Computed values

[DFT (r2SCAN)] amorphous InGaZnO4 of low density (5.24 g/cm³), In atom (bonded to 5 O; 3.33 Å from the defect) at interstitial H (charge -1; as a hydroxyl; nearest metals Ga at 2.4 Å, Zn at 2.8 Å, In at 2.9 Å, Ga at 3.0 Å and Ga at 3.2 Å) (remark: such values missed their lab check, which had only other elements; a learned potential made the glass; it may ionize in a larger cell; metals trap two of the electrons, and in HSE06 such forms are almost never as stable as charge +1; includes a lasting rearrangement of the glass): indium-115 quadrupolar coupling C_Q = 208 MHz, electric-field-gradient (EFG) asymmetry η = 0.47